{"compound": "Ba2Zn3In2", "space_group": "C2/m", "method": "r²SCAN", "5p orbital population per Ba atom (occupied states)": 6.0, "occupied Ba 5p band center relative to the Fermi level [eV]": -14.04, "3d orbital population per Zn atom (occupied states)": 10, "occupied Zn 3d band center relative to the Fermi level [eV]": -7.46, "5s orbital population per In atom (occupied states)": 1.6, "occupied In 5s band center relative to the Fermi level [eV]": -5.23}
{"compound": "Ti3AlN", "space_group": "Cmcm", "method": "r²SCAN", "mean Ti Bader volume [Å3]": 11.7, "mean Al Bader volume [Å3]": 22.6, "mean N Bader volume [Å3]": 11.5}
{"compound": "AuBa6PdPt2", "space_group": "R3", "method": "r²SCAN", "ħω_p [eV]": 2.08, "square root of the mean-square Fermi velocity [×10⁵ m/s]": 3.12, "ρ·λ [×10⁻¹⁶ Ω m²]": 39.7, "smallest principal plasma frequency [eV]": 1.98, "ω_p,max [eV]": 2.28, "best-axis ρλ [×10⁻¹⁶ Ω m²]": 36.2}
{"compound": "F5KLiTm", "space_group": "P2_1/c", "method": "r2SCAN shifted to the HSE06 gap", "n(0)": 1.45, "electronic part of the relative permittivity (ε_el)": 2.11, "refractive index at a wavelength of 589 nm": 1.46, "birefringence Δn at long wavelengths": 0.003, "refractive-index anisotropy at 589 nm": 0.003, "Abbe no.": 110}
{"compound": "Pt2Cu2Zn7", "space_group": "Imm2", "method": "r²SCAN", "optical reflectivity R at 450 nm [%]": 52, "optical reflectivity R at 550 nm [%]": 57, "optical reflectivity R at 633 nm [%]": 66, "optical reflectivity R at 650 nm [%]": 67}
{"compound": "Fe8MnTa3", "space_group": "R3m", "method": "r²SCAN", "mean Ta Bader volume [Å3]": 15.2, "mean Mn Bader volume [Å3]": 12.5, "mean Fe Bader volume [Å3]": 12.6}
{"compound": "Pd2AgAu", "space_group": "Imma", "method": "r²SCAN", "4d orbital population per Pd atom (occupied states)": 9.4, "occupied Pd 4d band center relative to the Fermi level [eV]": -2.06, "4d orbital population per Ag atom (occupied states)": 9.9, "occupied Ag 4d band center relative to the Fermi level [eV]": -4.27, "5d orbital population per Au atom (occupied states)": 9.7, "occupied Au 5d band center relative to the Fermi level [eV]": -4.00}
{"compound": "O2Si", "space_group": "P2/c", "method": "r²SCAN", "ρ_calc [g cm⁻³]": 1.76, "experiment": "O2Si (hexagonal quartz-like): density = 2.65 g/cm³"}